Simulation summary

A niobium–germanium defect pair (Nb_Zr–Ge_Zr) in monoclinic ZrO2 was studied in PBE0, where its binding energy of the complex for Ge_Zr (q = +1) + Nb_Zr (q = +1) -> (Ge_Zr-Nb_Zr) (q = +2) (energy cost of separating the pair) equals 0.00 eV, its binding energy of the complex for Ge_Zr (q = 0) + Nb_Zr (q = +1) -> (Ge_Zr-Nb_Zr) (q = +1) (energy cost of separating the pair) equals 0.23 eV, its binding energy of the complex for Ge_Zr (q = -2) + Nb_Zr (q = +1) -> (Ge_Zr-Nb_Zr) (q = -1) (energy cost of separating the pair) equals 0.50 eV, its binding energy of the complex for Ge_Zr (q = -2) + Nb_Zr (q = 0) -> (Ge_Zr-Nb_Zr) (q = -2) (energy cost of separating the pair) equals 0.12 eV and its binding energy of the complex for Ge_Zr (q = -2) + Nb_Zr (q = -1) -> (Ge_Zr-Nb_Zr) (q = -3) (energy cost of separating the pair) equals -0.19 eV. A lanthanum–calcium defect pair (La_Hf–Ca_Hf) in monoclinic HfO2 was studied in PBE0 (remark: the host may rearrange around Ca_Hf–La_Hf(-1); the host may rearrange around Ca_Hf(0)), where its binding energy of the complex for Ca_Hf (q = 0) + La_Hf (q = -1) -> (Ca_Hf-La_Hf) (q = -1) (energy cost of separating the pair) equals 0.85 eV. Within HSE06, a boron–aluminum defect pair (B_Si–Al_Si) in α-quartz SiO2 is found to have a binding energy of the complex for Al_Si (q = -1) + B_Si (q = 0) -> (Al_Si-B_Si) (q = -1) (energy cost of separating the pair) of 0.62 eV and a binding energy of the complex for Al_Si (q = -1) + B_Si (q = -1) -> (Al_Si-B_Si) (q = -2) (energy cost of separating the pair) of -1.12 eV. A carbon–boron defect pair (C_i–B_C) in 4H-SiC (P6_3mc) was studied in r2SCAN (remark: B_C–C_i(+2) has rearranged away from the named sites), where its binding energy of the complex for B_C (q = 0) + C_i (q = +2) -> (B_C-C_i) (q = +2) (energy cost of separating the pair) equals 4.05 eV. Within r2SCAN, a hydrogen–fluorine defect pair (H_i–F_O) in InGaZnO4 (P2/m) (long-range-ordered alloy) is found to have a binding energy of the complex for F_O (q = +1) + H_i (q = +1) -> (F_O-H_i) (q = +2) (energy cost of separating the pair) of -0.11 eV. N on O's site next to Sr on La's site in hexagonal La2O3 (P-3m1) was studied in HSE06 (remark: the host may rearrange around N_O–Sr_La(0)), where its binding energy of the complex for neutral defects (energy cost of separating the pair) equals 1.46 eV. A sulfur–carbon defect pair (S_O–C_O) in monoclinic Ga2O3 was studied in r2SCAN (remark: C_O–S_O(+6) may not be converged; the host may rearrange around C_O–S_O(+6)), where its binding energy of the complex for C_O (q = +4) + S_O (q = +2) -> (C_O-S_O) (q = +6) (energy cost of separating the pair) equals -1.03 eV. Within r2SCAN, a copper–calcium defect pair (Cu_i–Ca_Al) in alpha-Al2O3 (R-3c) is found to have a binding energy of the complex for Ca_Al (q = 0) + Cu_i (q = +2) -> (Ca_Al-Cu_i) (q = +2) (energy cost of separating the pair) of 1.44 eV, a binding energy of the complex for Ca_Al (q = -1) + Cu_i (q = +2) -> (Ca_Al-Cu_i) (q = +1) (energy cost of separating the pair) of 1.02 eV and a binding energy of the complex for Ca_Al (q = -1) + Cu_i (q = +1) -> (Ca_Al-Cu_i) (q = 0) (energy cost of separating the pair) of 0.72 eV. Within PBE0, a silicon–scandium defect pair (Si_Hf–Sc_Hf) in ordered Hf0.5Zr0.5O2 (Pc) (long-range-ordered alloy) is found to have a binding energy of the complex for Sc_Hf (q = -1) + Si_Hf (q = +1) -> (Sc_Hf-Si_Hf) (q = 0) (energy cost of separating the pair) of 0.31 eV and a binding energy of the complex for Sc_Hf (q = -1) + Si_Hf (q = 0) -> (Sc_Hf-Si_Hf) (q = -1) (energy cost of separating the pair) of 0.10 eV. Within PBE0, an oxygen–vacancy defect pair (O_i–V_Si) in β-Si3N4 (P6_3/m) (remark: v_Si–O_i(0) can rearrange into a lower defect; v_Si–O_i can rearrange into a lower defect; v_Si can rearrange into a lower defect) is found to have a binding energy of the complex for V_Si (q = 0) + O_i (q = 0) -> (V_Si-O_i) (q = 0) (energy cost of separating the pair) of 2.57 eV. A hydrogen–vacancy defect pair (H_i–V_Y) in bixbyite Y2O3 was studied in HSE06 (remark: the host may rearrange around v_Y–H_i(+2); the host may rearrange around v_Y(+2); a lower state of v_Y(+2) may be missing), where its binding energy of the complex for Fermi level at the host's own trapped hole's level (energy cost of separating the pair) equals 0.40 eV. A lithium–calcium defect pair (Li_Ga–Ca_Ga) in wurtzite GaN (P6_3mc) was studied in r2SCAN, where its binding energy of the complex for Ca_Ga (q = -1) + Li_Ga (q = -1) -> (Ca_Ga-Li_Ga) (q = -2) (energy cost of separating the pair) equals 0.04 eV and its binding energy of the complex for Ca_Ga (q = -1) + Li_Ga (q = -2) -> (Ca_Ga-Li_Ga) (q = -3) (energy cost of separating the pair) equals -0.92 eV.